Computed values

Task: estimate the LAK on r²SCAN geometries result for a Ga atom (bonded to 5 O; to 4 O without the defect; 3.29 Å from the defect) at interstitial H (charge -1; as a hydroxyl; nearest metals In at 2.6 Å, Ga at 2.6 Å, In at 2.6 Å, Ga at 2.9 Å and Ga at 3.3 Å) in amorphous indium gallium zinc oxide with an atomic ratio of In:Ga:Zn = 1:2:1 (remark: such values missed their lab check; a learned potential made the glass; metals trap two of the electrons, and in HSE06 such forms are almost never as stable as charge +1; includes a lasting rearrangement of the glass).
Answer: ⁷¹Ga NMR quadrupolar coupling parameter C_Q -13.8 MHz

Task: estimate the DFT (r2SCAN) result for an isolated 1.82 nm thick (110) slab of WSi₂ (tungsten silicide) in I4/mmm, #139 (8-layer slab).
Answer: relaxed interlayer spacing d_1,2 (layers numbered from the top) 2.248 Å, relaxed interlayer spacing d_2,3 (layers numbered from the top) 2.276 Å and relaxed interlayer spacing d_3,4 (layers numbered from the top) 2.272 Å

Q: What does r²SCAN + T-matrix and Boltzmann transport give for P_In in cubic diindium trioxide (In site with C2 symmetry, charge state +2, free-carrier scattering neglected) (remark: this method missed its lab check on dopants that give free carriers; the defect's scattering is probably a little low)?
A: The phononic thermal conductivity at room temperature with 1 × 10¹⁷ defects per cubic centimeter is 13.4 W m-1 K-1, the lattice thermal conductivity at room temperature for a defect concentration of 1 × 10¹⁸ cm⁻³ is 13.3 W m-1 K-1, the kL (300 K, defect conc. 1e19 cm⁻³) is 12.3 W m-1 K-1 and the phonon thermal conductivity at room temperature and a defect density of 1 × 10²⁰ cm⁻³ is 8.34 W m-1 K-1.

Task: estimate the DD-RSH-CAM result for P_F in rutile magnesium difluoride in P4₂/mnm, #136.
Answer: P–F nearest-neighbour bond length for charge +1 1.70 Å, Δr(P) from the lattice site, q = +1 0.89 Å, P–Mg nearest-neighbour bond length for charge 0 2.31 Å, Δr(P) from the lattice site, q = 0 0.18 Å, P–Mg nearest-neighbour bond length for charge -1 2.27 Å and Δr(P) from the lattice site, q = -1 0.19 Å

Task: estimate the HISS result for an O vacancy with added F near the interface of amorphous Al2O3 on amorphous InGaZn4O7 (0.2 Å into the amorphous Al2O3 from interface 1) (remark: one site in one model; a nearby site is lower; a lower state of another sort isn't counted; a lower structure may be missing; not checked against measurements).
Answer: ΔE_pass relative to F₂ molecules, EF at mid-gap of a-InGaZn₄O₇ (negative = exothermic) -4.03 eV and ΔE of the reaction defect + HF → passivated defect + 1/2 H₂ at EF = midgap of amorphous InGaZn₄O₇ (ΔE < 0 exothermic) -0.99 eV

Task: estimate the DFT (r2SCAN) result for an isolated 0.47 nm thick (100) slab of Mo (molybdenum) in Im3̄m, #229 (3 atomic layers thick, [001] transport at 300 K, states projected onto atom-centered spheres) (remark: magnetic here, unlike the bulk, perhaps spuriously).
Answer: relative contribution of atomic layer 1 from the top to the ballistic conductance 40.8 % and relative contribution of atomic layer 2 from the top to the ballistic conductance 18.5 %

Q: What does PBEsol on r²SCAN geometries give for the I2 stacking fault on (0001) in a random wurtzite Al0.75Sc0.25N alloy (no segregation) (remark: the same calculation in r2SCAN missed its lab check)?
A: The specific fault energy is 405 mJ/m².

Q: What does RPBE//rev-vdW-DF2 give for the reaction BH2N(C(CH3)(NCH(CH3)2))(CH(CH3)2)* → iPr-amd* + BH2* on Cu(111) (iPr-amd: N,N'-diisopropylacetamidinate) (remark: not checked against measurements)?
A: The energy of reaction with all species adsorbed separately is 1.03 eV.

Task: estimate the r²SCAN+rVV10 result for one Ar atom in amorphous SiBCN with 8% H (modelled as Si28B24N54C8H10) (at one cell's lowest site, centred 2.98 Å from the nearest atom of the undisturbed glass, closest contact Ar to H 2.99 Å, at rest) (remark: the glass is a bond-switching model).
Answer: net atomic charge on Ar (Bader) -0.02 e, maximum host-atom displacement 0.04 Å and strain energy of the glass network 0.00 eV

Task: estimate the DFT (r2SCAN) result for an O atom (bonded to 1 In, 1 Ga and 1 Zn; 3.87 Å from the defect) at interstitial H (charge -1; as a hydroxyl; nearest metals In at 2.5 Å, Zn at 2.6 Å, In at 2.8 Å, Zn at 2.8 Å and Zn at 2.8 Å) in a-InGaZnO₄ at a low density of 4.75 g/cm³ (remark: not checked against measurements; a learned potential made the glass; metals trap two of the electrons, and in HSE06 such forms are almost never as stable as charge +1; includes a lasting rearrangement of the glass; without the cell's charged background, about 0.2 eV higher per unit of positive charge; with the core hole its sign may differ).
Answer: initial-state O 1s core-level shift (CLS) from the mean O binding energy in the defect-free film -0.65 eV and initial-state O 1s core-level binding energy shift relative to the same atom in the defect-free structure -0.62 eV

Q: What does transition-state theory on r²SCAN+rVV10 give for bis(ethylcyclopentadienyl)ruthenium adsorbed on a full inhibitor layer of pyridine (bound by pyridine → C5H4N* + ½ H2; 4.5 per nm²) on bare TiN(100) (1.78 nm² cell) (remark: not checked against measurements; with estimated vibrations)?
A: The Arrhenius activation energy of molecular desorption at 250 °C is 0.59 eV, the log10 of the pre-exponential for desorption of the adsorbed molecule without reaction, in s⁻¹, at 250 °C is 18.2, the log10 of the rate constant for non-dissociative desorption in s⁻¹ at 150 °C is 11.2 and the log10 of the rate constant for non-dissociative desorption in s⁻¹ at 250 °C is 12.6.

Q: What does ωB97M-V/C-PCM//B3LYP-D4 give for HF₂⁻-induced Si–Si cleavage of SiH₂(OH)-Si(OH)₃ in water (cluster model for Si) (with 3 extra explicit water molecules and 1 M etchant, via an associative route) (remark: this method missed its lab check)?
A: The Gibbs free energy change ΔG from the free reactants to the 3rd intermediate (bond broken, central atom bearing a new group) at 25 °C is 48.0 kJ/mol, the Gibbs energy of the fourth intermediate relative to the separated reactants (with the bond broken and a new group on the center, 25 °C) is 44.8 kJ/mol, the ΔG‡ of TS5 measured from the separated reactants (2 H transfers, 25 °C) is 58.8 kJ/mol and the relative Gibbs energy of the post-reaction complex (25 °C, separated reactants as zero) is -150.4 kJ/mol.

Task: estimate the r²SCAN+rVV10//rev-vdW-DF2 result for the surface reaction CH₃NCCH₂_ads → CH₃N_ads + CH₂C_ads at the Al/Ni-terminated (110) surface of NiAl (remark: not checked against measurements).
Answer: energy of reaction with all species adsorbed separately -0.04 eV

Q: What does ωB97M-V//ωB97X-D3(BJ) give for gaseous Zn(OtBu) (name: (tert-butoxo)zinc)?
A: The energy of the relaxed anion relative to the anion at the neutral geometry is -0.17 eV.

Task: estimate the RPBE//rev-vdW-DF2 result for the reaction Ru(acac)3* → Ru(CH3C(O)CHC(CH2)O)(acac)2* + H* on Ru(0001) precovered with 5.0 H per nm² (1.59 nm² cell, acac: acetylacetonate) (remark: the search may have missed a lower arrangement of the layer; the reactant is unbound in this method, so this means little).
Answer: Ea from the adsorbed reactant 0.25 eV

Q: What does PBEsol ΔSCF on r²SCAN+rVV10 geometries give for a Cl atom (bonded to Al, and to Ir of the surface) of intact adsorbed AlMe2Cl on clean (111) surface of iridium (surface coverage 0.98 nm⁻²) (remark: not checked against measurements; partly dissociated, with a bond stretched by over 18%)?
A: The core-level Cl 2p3/2 binding-energy shift (relative to Cl bonded to Al in gaseous AlMe2Cl, after adding the adsorbate-free surface's work function) is -1.20 eV.

Q: What does r²SCAN+rVV10 give for the etch step (*N)3Si(NH2) + HCl(g) → (*N)3SiCl + NH3(g) (HCl replacing NH2) on β-Si₃N₄(101̄0) with NH₂ and NH coverages of 4.5 and 4.5 nm⁻² (1.32 nm² surface cell)?
A: The slab HOMO energy vs. vacuum before the reaction step is -4.84 eV, the energy of the lowest unoccupied state of the initial slab, referenced to vacuum is -0.72 eV, the slab HOMO energy vs. vacuum after reaction, with any gas-phase product removed is -5.14 eV and the position of the slab's lowest empty electronic level after the step and loss of any gaseous product (vacuum level set to zero) is -0.81 eV.

Task: estimate the r²SCAN molecular dynamics result for the recoil ejection of F from the surface of Si(111):H (1 H per top Si) after H → F exchange at 2.6 sites/nm² (outermost F atom with 1 F-Si bond to the surface, 6.659 eV recoil along the outward surface normal, 1.15 nm² cell, 0 K, single trajectory).
Answer: kinetic energy of the fluorine atom's motion normal to the surface at 6.87 fs into the trajectory 5.00 eV, kinetic energy of the fluorine atom's motion normal to the surface at 15.18 fs into the trajectory 3.16 eV, kinetic energy of the fluorine atom's motion normal to the surface at 24.18 fs into the trajectory 2.01 eV, kinetic energy of the fluorine atom's motion normal to the surface at 36.18 fs into the trajectory 1.32 eV, kinetic energy of the fluorine atom's motion normal to the surface at 51.18 fs into the trajectory 0.98 eV and kinetic energy of the fluorine atom's motion normal to the surface at 67.68 fs into the trajectory 0.80 eV

Task: estimate the rev-vdW-DF2 result for ZrCl₄ on an otherwise clean Ti(0001) surface (non-dissociative adsorption, θ = 0.84 nm⁻²) (remark: the program warned about an electronic state; partly dissociated, with a bond stretched by over 18%; may include a change of the slab's magnetic state; at best metastable, as a reacted form is lower in r2SCAN+rVV10).
Answer: shortest adsorbate–surface Zr–Ti distance 2.52 Å

Task: estimate the DFT (r2SCAN) result for Siᵢ in NiSi (nickel monosilicide) in Pnma, #62 (lowest-energy non-dumbbell interstitial found, in an open site).
Answer: Ω_rel (supercell size: 96 sites) 16.9 Å³ and Bader charge of the Si interstitial 0.21 e

Q: What does BEEF-vdW on rev-vdW-DF2 geometries give for an ordered monolayer of the silanetriol C11H26O4Si (O-H* + R-Si(OH)3 → O-Si(OH)2R* + H2O, R = 11-hydroxyundecyl) on (101) surface of α-cristobalite SiO₂ with a single-silanol density of 4.9 nm⁻² (molecules packed at 4.9 per nm², 2 to a cell) (remark: not checked against measurements; the silanes aren't cross-linked)?
A: The energy of reaction per attached molecule starting from the unfunctionalised substrate and the gas (negative if downhill) is -1.28 eV.

Q: What does r²SCAN+rVV10 give for a free-standing 1H-WS₂ monolayer with one top-face S monovacancy and a single Br atom on the sheet (remark: r2SCAN+rVV10 missed the one such barrier measured; bonds of the sheet break open; the atom probably desorbs more easily than it passes)?
A: The barrier to pass through the sheet from where it lands (from above) is 8.67 eV and the barrier to pass through the sheet from where it lands (from below) is 7.12 eV.

Q: What does r²SCAN+rVV10 on rev-vdW-DF2 geometries give for an ordered monolayer of the phosphonic acid C12H27O3P (R-PO(OH)2 → RPO3H* + ½ H2, R = dodecyl) on (110) face of bare tantalum (molecules packed at 5.21 per nm², 2 to a cell) (remark: this kind of calculation missed its lab check; such changes were mostly too negative)?
A: The work-function modification Δϕ due to the coating is -2.94 eV.

Q: What does transition-state theory on PBE0-D3(BJ) give for the gas-phase reaction BiH2(OiPr) → BiH2(OH) + propene (remark: not checked against measurements)?
A: The log10 of the high-pressure-limit rate constant in s⁻¹ at 200 °C is -12.3, the log10 of the high-pressure-limit rate constant in s⁻¹ at 300 °C is -7.7 and the log10 of the high-pressure-limit rate constant in s⁻¹ at 400 °C is -4.5.